## (101) surface of α-cristobalite SiO₂ with 4.9 Q³ silanols/nm², band of the O-H stretch of weakly hydrogen-bonded OH bonded to Si (the highest in wavenumber of 3 such; one mode per cell) at the reacting site after the step O-H* + HfI4 → O-HfI3* + HI, 1.6 nm² cell
HSE06-D3(BJ) results
remark: the product may have lower forms
mean length of the stretching bonds: 0.959 Å

## (0001)-oriented β-Si₃N₄ with 6.0 NH₂ and 6.0 NH surface species per nm², band of the Hf-N stretch of NH2 bonded to Hf (one mode per cell) at the reacting site before the step N-Hf(NH2)(NEtMe)2* + NH3 → N-Hf(NH2)2(NEtMe)* + HNEtMe (earlier: Hf(NEtMe)4 binds at N-H and loses NEtMe as HNEtMe, then NH3 replaces the grafted group's NEtMe with NH2, releasing HNEtMe), 1.5 nm² cell
rev-vdW-DF2 results
mean length of the stretching bonds: 2.111 Å